Calculated properties

At the r²SCAN level, CsSc2Zr2N5 (space group #166) shows a calculated least direct gap of 1.92 eV.